{"compound": "Ta2TiWCo8 intermetallic", "space_group": "P-4m2", "system": "under 8 GPa pressure", "method": "r²SCAN", "net magnetization [μ_B/atom]": 1.00}
{"compound": "TaMo2 intermetallic", "space_group": "Fd-3m", "method": "LDA", "DOS within ~0.2 eV of EF [states/eV per atom]": 1.088, "VRH shear modulus G [GPa]": 50.64, "Hill Young's modulus EH [GPa]": 142.7, "single-crystal elastic constant C11 [GPa]": 307.2, "single-crystal elastic constant C12 [GPa]": 236.6, "single-crystal elastic constant C44 [GPa]": 64.47}